Computed values

When the (110) surface of Sc2ZnPb (P4/mmm) (4.9 Å film) is calculated with PBEsol, the electron work function is 3.97 eV.

We ran PBE on Ca3SSe2 (P-6m2) and found that its average volume per atom is 25.7 A^3/atom.

We ran PBEsol on As_{Si} in A15 Mo3Si (Pm-3n, #223) (sublattice concentration 1/8) and found that its average DOS within approximately ±0.4 eV of the Fermi level is 0.493 states/eV per atom.

We ran PET-OMat-S (machine-learned potential) on the (11-20) face of rhombohedral ordered GaP0.2As0.8 (R3m, #160) (film thickness 8.1 Å) and found that its specific surface energy is 0.56 J m⁻².